* tetragonal MgB<sub>2</sub>SiN<sub>4</sub> in #121: PBEsol elastic constant C<sub>33</sub> 466.1 GPa, elastic constant C<sub>44</sub> 197.5 GPa, Voigt-Reuss-Hill Poisson ratio ν<sub>VRH</sub> 0.244, longitudinal acoustic velocity (polycrystalline average) 11.93 km s⁻¹, aggregate shear-wave velocity V<sub>S</sub> 6.937 km s⁻¹, θ<sub>D</sub> from the mean sound velocity 1143 K
* NaAgF2 in P63/mmc: PBEsol elastic constant C<sub>33</sub> 108.6 GPa, elastic constant C<sub>44</sub> 9.37 GPa, Voigt-Reuss-Hill Poisson ratio ν<sub>VRH</sub> 0.396, longitudinal acoustic velocity (polycrystalline average) 3.882 km s⁻¹, aggregate shear-wave velocity V<sub>S</sub> 1.613 km s⁻¹, θ<sub>D</sub> from the mean sound velocity 230.2 K
* tetragonal CaLaRu<sub>2</sub>Sn<sub>2</sub> in #99: PBEsol elastic constant C<sub>33</sub> 104.9 GPa, elastic constant C<sub>44</sub> 16.79 GPa, free-carrier plasma energy averaged over all directions 2.402 eV, basal-plane Drude plasma energy ħω_p 2.537 eV, bare c-axis plasma frequency ω<sub>p</sub>,c 2.104 eV, ρ × λ (directional average) 24.48 10⁻¹⁶ Ω m²
* tetragonal WPt<sub>5</sub>Al<sub>4</sub> in #123: PBEsol elastic constant C<sub>33</sub> 281.0 GPa, elastic constant C<sub>44</sub> 83.63 GPa, Voigt-Reuss-Hill Poisson ratio ν<sub>VRH</sub> 0.364, longitudinal acoustic velocity (polycrystalline average) 4.648 km s⁻¹, aggregate shear-wave velocity V<sub>S</sub> 2.150 km s⁻¹, θ<sub>D</sub> from the mean sound velocity 296.4 K
* BaSbBiO6 in P312: PBEsol elastic constant C<sub>33</sub> 90.37 GPa, elastic constant C<sub>44</sub> 31.61 GPa, Voigt-Reuss-Hill Poisson ratio ν<sub>VRH</sub> 0.314, longitudinal acoustic velocity (polycrystalline average) 4.543 km s⁻¹, aggregate shear-wave velocity V<sub>S</sub> 2.367 km s⁻¹, θ<sub>D</sub> from the mean sound velocity 309.6 K
* YOs2GeAs in I4mm: PBEsol elastic constant C<sub>33</sub> 264.6 GPa, elastic constant C<sub>44</sub> 69.33 GPa, Voigt-Reuss-Hill Poisson ratio ν<sub>VRH</sub> 0.300, longitudinal acoustic velocity (polycrystalline average) 4.814 km s⁻¹, aggregate shear-wave velocity V<sub>S</sub> 2.573 km s⁻¹, θ<sub>D</sub> from the mean sound velocity 330.1 K
* Hf4ZnN2S in P-6m2: PBEsol elastic constant C<sub>33</sub> 282.1 GPa, elastic constant C<sub>44</sub> 127.7 GPa, Voigt-Reuss-Hill Poisson ratio ν<sub>VRH</sub> 0.252, longitudinal acoustic velocity (polycrystalline average) 5.123 km s⁻¹, aggregate shear-wave velocity V<sub>S</sub> 2.949 km s⁻¹, θ<sub>D</sub> from the mean sound velocity 399.0 K
* Zr4S5Te3 in P3m1: r2SCAN+D3(BJ) elastic constant C<sub>33</sub> 35.14 GPa, elastic constant C<sub>44</sub> 7.37 GPa, Voigt-Reuss-Hill Poisson ratio ν<sub>VRH</sub> 0.256
* rhombohedral Ti<sub>3</sub>N in #167: HSE06 elastic constant C<sub>33</sub> 326.2 GPa, elastic constant C<sub>44</sub> 95.41 GPa, Voigt-Reuss-Hill Poisson ratio ν<sub>VRH</sub> 0.269, longitudinal acoustic velocity (polycrystalline average) 7.976 km s⁻¹, aggregate shear-wave velocity V<sub>S</sub> 4.484 km s⁻¹, θ<sub>D</sub> from the mean sound velocity 622.9 K
* tetragonal TiPt<sub>3</sub>In<sub>2</sub> in #123: PBEsol elastic constant C<sub>33</sub> 189.9 GPa, elastic constant C<sub>44</sub> 53.63 GPa, free-carrier plasma energy averaged over all directions 4.107 eV, basal-plane Drude plasma energy ħω_p 4.800 eV, bare c-axis plasma frequency ω<sub>p</sub>,c 2.130 eV, ρ × λ (directional average) 17.28 10⁻¹⁶ Ω m²
* rhombohedral CsHgSb in #160: PBEsol elastic constant C<sub>33</sub> 31.83 GPa, elastic constant C<sub>44</sub> 0.53 GPa, Voigt-Reuss-Hill Poisson ratio ν<sub>VRH</sub> 0.374
* trigonal SrMgCu<sub>2</sub>Ag<sub>2</sub> in #164: PBEsol elastic constant C<sub>33</sub> 74.93 GPa, elastic constant C<sub>44</sub> 18.37 GPa, Voigt-Reuss-Hill Poisson ratio ν<sub>VRH</sub> 0.353, longitudinal acoustic velocity (polycrystalline average) 3.690 km s⁻¹, aggregate shear-wave velocity V<sub>S</sub> 1.760 km s⁻¹, θ<sub>D</sub> from the mean sound velocity 216.9 K
* Sn2SSeTe2 in P3m1, no. 156: r2SCAN+rVV10 elastic constant C<sub>33</sub> 27.42 GPa, elastic constant C<sub>44</sub> 8.45 GPa, Voigt-Reuss-Hill Poisson ratio ν<sub>VRH</sub> 0.294
* ReK2RbO4 in I-4: LC-ωPBE elastic constant C<sub>33</sub> 29.21 GPa, elastic constant C<sub>44</sub> 12.81 GPa, Voigt-Reuss-Hill Poisson ratio ν<sub>VRH</sub> 0.304, longitudinal acoustic velocity (polycrystalline average) 3.414 km s⁻¹, aggregate shear-wave velocity V<sub>S</sub> 1.812 km s⁻¹, θ<sub>D</sub> from the mean sound velocity 223.6 K
* rhombohedral Au<sub>2</sub>Cu<sub>3</sub> in #166: PBEsol elastic constant C<sub>33</sub> 265.4 GPa, elastic constant C<sub>44</sub> 33.84 GPa, free-carrier plasma energy averaged over all directions 6.597 eV, basal-plane Drude plasma energy ħω_p 6.596 eV, bare c-axis plasma frequency ω<sub>p</sub>,c 6.598 eV, ρ × λ (directional average) 10.38 10⁻¹⁶ Ω m²
* tetragonal HfTi<sub>4</sub>VN<sub>6</sub> in #123: PBEsol elastic constant C<sub>33</sub> 632.4 GPa, elastic constant C<sub>44</sub> 151.8 GPa, Voigt-Reuss-Hill Poisson ratio ν<sub>VRH</sub> 0.234, longitudinal acoustic velocity (polycrystalline average) 8.661 km s⁻¹, aggregate shear-wave velocity V<sub>S</sub> 5.106 km s⁻¹, θ<sub>D</sub> from the mean sound velocity 793.0 K
* Al2TaC3 in P-3m1: HSE06 elastic constant C<sub>33</sub> 446.1 GPa, elastic constant C<sub>44</sub> 78.04 GPa, Voigt-Reuss-Hill Poisson ratio ν<sub>VRH</sub> 0.286, longitudinal acoustic velocity (polycrystalline average) 7.317 km s⁻¹, aggregate shear-wave velocity V<sub>S</sub> 4.004 km s⁻¹, θ<sub>D</sub> from the mean sound velocity 612.4 K
* rhombohedral In<sub>3</sub>Ga<sub>2</sub>As<sub>4</sub>Bi in #160: PBEsol elastic constant C<sub>33</sub> 96.87 GPa, elastic constant C<sub>44</sub> 17.70 GPa, Voigt-Reuss-Hill Poisson ratio ν<sub>VRH</sub> 0.320, longitudinal acoustic velocity (polycrystalline average) 3.701 km s⁻¹, aggregate shear-wave velocity V<sub>S</sub> 1.904 km s⁻¹, θ<sub>D</sub> from the mean sound velocity 209.9 K
* trigonal BaLu<sub>2</sub>O<sub>3</sub> in #164: PBEsol elastic constant C<sub>33</sub> 189.9 GPa, elastic constant C<sub>44</sub> 82.38 GPa, Voigt-Reuss-Hill Poisson ratio ν<sub>VRH</sub> 0.215, longitudinal acoustic velocity (polycrystalline average) 4.526 km s⁻¹, aggregate shear-wave velocity V<sub>S</sub> 2.728 km s⁻¹, θ<sub>D</sub> from the mean sound velocity 365.9 K
* tetragonal Y<sub>2</sub>AgO<sub>2</sub> in #139: PBEsol elastic constant C<sub>33</sub> 124.4 GPa, elastic constant C<sub>44</sub> 19.03 GPa, Voigt-Reuss-Hill Poisson ratio ν<sub>VRH</sub> 0.313, longitudinal acoustic velocity (polycrystalline average) 4.697 km s⁻¹, aggregate shear-wave velocity V<sub>S</sub> 2.452 km s⁻¹, θ<sub>D</sub> from the mean sound velocity 313.4 K
* tetragonal RuRhPt<sub>2</sub>Al<sub>4</sub> in #99: PBEsol elastic constant C<sub>33</sub> 373.0 GPa, elastic constant C<sub>44</sub> 100.8 GPa, Voigt-Reuss-Hill Poisson ratio ν<sub>VRH</sub> 0.335
* tetragonal NaCuAl<sub>2</sub>Se<sub>4</sub> in #82: LC-ωPBE elastic constant C<sub>33</sub> 67.71 GPa, elastic constant C<sub>44</sub> 25.78 GPa, Voigt-Reuss-Hill Poisson ratio ν<sub>VRH</sub> 0.354, longitudinal acoustic velocity (polycrystalline average) 4.506 km s⁻¹, aggregate shear-wave velocity V<sub>S</sub> 2.143 km s⁻¹, θ<sub>D</sub> from the mean sound velocity 250.9 K
* Nb4TiMo in P-3m1: HSE06 elastic constant C<sub>33</sub> 237.4 GPa, elastic constant C<sub>44</sub> 38.08 GPa, Voigt-Reuss-Hill Poisson ratio ν<sub>VRH</sub> 0.419, longitudinal acoustic velocity (polycrystalline average) 5.211 km s⁻¹, aggregate shear-wave velocity V<sub>S</sub> 1.945 km s⁻¹, θ<sub>D</sub> from the mean sound velocity 254.8 K
* rhombohedral TlCu<sub>2</sub>InCl<sub>6</sub> in #148: vdW-DF-cx elastic constant C<sub>33</sub> 22.02 GPa, elastic constant C<sub>44</sub> 4.50 GPa, Voigt-Reuss-Hill Poisson ratio ν<sub>VRH</sub> 0.440, longitudinal acoustic velocity (polycrystalline average) 2.634 km s⁻¹, aggregate shear-wave velocity V<sub>S</sub> 0.863 km s⁻¹, θ<sub>D</sub> from the mean sound velocity 97.09 K
* Lu4SnC2P in P-6m2: r²SCAN elastic constant C<sub>33</sub> 200.3 GPa, elastic constant C<sub>44</sub> 63.26 GPa, Voigt-Reuss-Hill Poisson ratio ν<sub>VRH</sub> 0.233, longitudinal acoustic velocity (polycrystalline average) 4.287 km s⁻¹, aggregate shear-wave velocity V<sub>S</sub> 2.529 km s⁻¹, θ<sub>D</sub> from the mean sound velocity 311.1 K
* rhombohedral NaBaSrO<sub>6</sub>I in #146: r²SCAN elastic constant C<sub>33</sub> 99.58 GPa, elastic constant C<sub>44</sub> 18.52 GPa, Voigt-Reuss-Hill Poisson ratio ν<sub>VRH</sub> 0.294, longitudinal acoustic velocity (polycrystalline average) 4.301 km s⁻¹, aggregate shear-wave velocity V<sub>S</sub> 2.325 km s⁻¹, θ<sub>D</sub> from the mean sound velocity 295.4 K
* hexagonal Hf<sub>2</sub>GeN in #194: PBEsol elastic constant C<sub>33</sub> 292.0 GPa, elastic constant C<sub>44</sub> 134.8 GPa, Voigt-Reuss-Hill Poisson ratio ν<sub>VRH</sub> 0.277, longitudinal acoustic velocity (polycrystalline average) 5.001 km s⁻¹, aggregate shear-wave velocity V<sub>S</sub> 2.777 km s⁻¹, θ<sub>D</sub> from the mean sound velocity 374.2 K
* trigonal Ta<sub>2</sub>V<sub>3</sub>CN<sub>4</sub> in #156: PBEsol elastic constant C<sub>33</sub> 860.1 GPa, elastic constant C<sub>44</sub> 214.5 GPa, Voigt-Reuss-Hill Poisson ratio ν<sub>VRH</sub> 0.222, longitudinal acoustic velocity (polycrystalline average) 7.968 km s⁻¹, aggregate shear-wave velocity V<sub>S</sub> 4.763 km s⁻¹, θ<sub>D</sub> from the mean sound velocity 742.0 K
* trigonal Mg<sub>2</sub>Pd<sub>3</sub>Sb in #164: PBEsol elastic constant C<sub>33</sub> 203.2 GPa, elastic constant C<sub>44</sub> 31.77 GPa, free-carrier plasma energy averaged over all directions 5.748 eV, basal-plane Drude plasma energy ħω_p 5.710 eV, bare c-axis plasma frequency ω<sub>p</sub>,c 5.823 eV, ρ × λ (directional average) 11.79 10⁻¹⁶ Ω m²
* trigonal TiMo<sub>2</sub>SiC<sub>4</sub> in #156: PBEsol elastic constant C<sub>33</sub> 228.2 GPa, elastic constant C<sub>44</sub> 66.86 GPa, Voigt-Reuss-Hill Poisson ratio ν<sub>VRH</sub> 0.381, longitudinal acoustic velocity (polycrystalline average) 7.213 km s⁻¹, aggregate shear-wave velocity V<sub>S</sub> 3.167 km s⁻¹, θ<sub>D</sub> from the mean sound velocity 463.8 K
* tetragonal HfZn<sub>3</sub> in #123: PBEsol elastic constant C<sub>33</sub> 129.9 GPa, elastic constant C<sub>44</sub> 84.53 GPa, free-carrier plasma energy averaged over all directions 6.048 eV, basal-plane Drude plasma energy ħω_p 6.346 eV, bare c-axis plasma frequency ω<sub>p</sub>,c 5.403 eV, ρ × λ (directional average) 10.09 10⁻¹⁶ Ω m²
* tetragonal BaCdCuAs<sub>2</sub> in #119: HSE06 elastic constant C<sub>33</sub> 59.57 GPa, elastic constant C<sub>44</sub> 19.56 GPa, Voigt-Reuss-Hill Poisson ratio ν<sub>VRH</sub> 0.329, longitudinal acoustic velocity (polycrystalline average) 3.502 km s⁻¹, aggregate shear-wave velocity V<sub>S</sub> 1.770 km s⁻¹, θ<sub>D</sub> from the mean sound velocity 206.3 K